Simulation summary

interstitial C at the coincidence interface of Si-terminated CoSi2(111) with bcc Ta(110), lowest-energy interstice, 1 solute/1.22 nm², 5:8 surface cells, 24.7° twist, 0.5% and -1.5% strain in Ta by r2SCAN meta-GGA (remark: not checked against measurements; an idealized interface, with no sites tried inside the Ta; it's nearly two separate defects in one place) -> segregation energy from its most stable form, which pushes one Co off its site into an interstice, in bulk CoSi2 (negative if bound) -3.02 eV